First-principles data

Within HSE, glassy silicon tantalum scandium oxynitride (Ta/(Si+Ta+Sc) = 0.31, Sc/(Si+Ta+Sc) = 0.11, N/(N+O) = 0.3) (remark: a learned potential made the glass) is found to have a calculated energy gap including band tails of 3.81 eV.
Within HSE, glassy Si0.62Y0.22Sc0.16O1.81 (remark: a learned potential made the glass) is found to have a calculated energy gap including band tails of 5.50 eV.
glassy Al0.38Y0.35La0.18Si0.09O1.55 was studied in HSE (remark: a learned potential made the glass), where its calculated energy gap including band tails equals 5.22 eV.
Within HSE, amorphous Al50La20Sc15Si15 oxide (remark: a learned potential made the glass) is found to have a calculated energy gap including band tails of 5.55 eV.
glassy silicon yttrium oxynitride (Y/(Si+Y) = 0.34, N/(N+O) = 0.39) was studied in HSE (remark: a learned potential made the glass), where its calculated energy gap including band tails equals 4.44 eV.
amorphous Si oxynitride with 40% N was studied in HSE (remark: a learned potential made the glass), where its calculated energy gap including band tails equals 4.67 eV.
glassy Al0.5Si0.38La0.12O1.69 was studied in HSE (remark: a learned potential made the glass), where its calculated energy gap including band tails equals 5.75 eV.
amorphous Si52Al48 oxide was studied in HSE (remark: a learned potential made the glass), where its calculated energy gap including band tails equals 5.79 eV.
Within HSE, glassy silicon magnesium oxynitride (Mg/(Si+Mg) = 0.26, N/(N+O) = 0.32) (remark: a learned potential made the glass) is found to have a calculated energy gap including band tails of 4.31 eV.
Within HSE, glassy lanthanum silicon oxynitride (Si/(La+Si) = 0.49, N/(N+O) = 0.33) (remark: a learned potential made the glass) is found to have a calculated energy gap including band tails of 3.95 eV.
Within HSE, glassy Al0.5La0.37Si0.08Ti0.05O1.56 (remark: a learned potential made the glass) is found to have a calculated energy gap including band tails of 4.84 eV.
Within HSE, glassy Al0.66Si0.34O1.67 (remark: a learned potential made the glass) is found to have a calculated energy gap including band tails of 5.55 eV.
glassy silicon oxynitride (N/(N+O) = 0.2) was studied in HSE (remark: a learned potential made the glass), where its calculated energy gap including band tails equals 4.84 eV.
Within r²SCAN, glassy Si0.63La0.37O1.81 (remark: a learned potential made the glass) is found to have a calculated energy gap including band tails of 4.57 eV.
amorphous Si39Y39Ta22 oxide was studied in r²SCAN (remark: a learned potential made the glass), where its calculated energy gap including band tails equals 4.05 eV.
glassy silicon tantalum oxynitride (Ta/(Si+Ta) = 0.31, N/(N+O) = 0.12) was studied in HSE (remark: a learned potential made the glass), where its calculated energy gap including band tails equals 4.09 eV.
a-Si16.2Y12.1La5.9Sc2.6O63.2 was studied in HSE (remark: a learned potential made the glass), where its calculated energy gap including band tails equals 5.63 eV.
glassy silicon strontium oxynitride (Sr/(Si+Sr) = 0.3, N/(N+O) = 0.25) was studied in HSE (remark: a learned potential made the glass), where its calculated energy gap including band tails equals 4.45 eV.
a-Si22.4Al10.7Y2.5O64.5 was studied in r²SCAN (remark: a learned potential made the glass), where its calculated energy gap including band tails equals 4.71 eV.
Within HSE, amorphous Si78Ta22 oxynitride with 23% N (remark: a learned potential made the glass) is found to have a calculated energy gap including band tails of 3.43 eV.
glassy silicon magnesium oxynitride (Mg/(Si+Mg) = 0.24, N/(N+O) = 0.32) was studied in HSE (remark: a learned potential made the glass), where its calculated energy gap including band tails equals 4.41 eV.
Within HSE, glassy silicon tantalum scandium oxynitride (Ta/(Si+Ta+Sc) = 0.18, Sc/(Si+Ta+Sc) = 0.13, N/(N+O) = 0.09) (remark: a learned potential made the glass) is found to have a calculated energy gap including band tails of 4.48 eV.
amorphous Si58Ta28Y14 oxynitride with 36% N was studied in HSE (remark: a learned potential made the glass), where its calculated energy gap including band tails equals 3.63 eV.
amorphous Sr50Si30Al20 oxide was studied in HSE (remark: a learned potential made the glass), where its calculated energy gap including band tails equals 5.06 eV.
glassy Si0.38Al0.32Mg0.3O1.54 was studied in HSE (remark: a learned potential made the glass), where its calculated energy gap including band tails equals 5.34 eV.
glassy Si0.7La0.3O1.85 was studied in r²SCAN (remark: a learned potential made the glass), where its calculated energy gap including band tails equals 4.65 eV.
glassy silicon titanium oxynitride (Ti/(Si+Ti) = 0.07, N/(N+O) = 0.23) was studied in HSE (remark: a learned potential made the glass), where its calculated energy gap including band tails equals 3.22 eV.
Within HSE, glassy silicon aluminum yttrium tantalum oxynitride (Al/(Si+Al+Y+Ta) = 0.3, Y/(Si+Al+Y+Ta) = 0.19, Ta/(Si+Al+Y+Ta) = 0.12, N/(N+O) = 0.2) (remark: a learned potential made the glass) is found to have a calculated energy gap including band tails of 4.32 eV.
Within HSE, glassy Al0.55Y0.31Si0.14O1.57 (remark: a learned potential made the glass) is found to have a calculated energy gap including band tails of 5.33 eV.
amorphous Si80Al20 oxide was studied in HSE (remark: a learned potential made the glass), where its calculated energy gap including band tails equals 6.08 eV.
Within HSE, glassy silicon aluminum yttrium oxynitride (Al/(Si+Al+Y) = 0.31, Y/(Si+Al+Y) = 0.18, N/(N+O) = 0.1) (remark: a learned potential made the glass) is found to have a calculated energy gap including band tails of 4.89 eV.
Within HSE, glassy silicon aluminum yttrium oxynitride (Al/(Si+Al+Y) = 0.29, Y/(Si+Al+Y) = 0.06, N/(N+O) = 0.2) (remark: a learned potential made the glass) is found to have a calculated energy gap including band tails of 4.69 eV.